First-principles data

crystal	symmetry	functional	calculated min. direct gap [eV]	D$_{calc}$ [g cm⁻³]	formation energy with respect to competing phases [meV atom⁻¹]
AlGeTe$_3$	R$\bar{3}$	HSE06	1.85	5.02	0